Compound  System  Method  Remark  Relaxation volume for q = +1, EF at the VBM [Å³]  Ω_rel for q = +1 with EF at the conduction-band minimum [Å³]  Gradient of formation energy against tensile biaxial strain, (001) plane, charge +1, p-type limit (EF at VBM) [meV/%]  Formation energy change per unit tensile strain under [100] uniaxial stress, q = +1, EF at the valence band maximum [meV/%]
α-aluminum(III) oxide  Ge(Al), lowest formation energy configuration for each q  DD-r²SCAN  not checked against measurements  1.4  9.4  45  16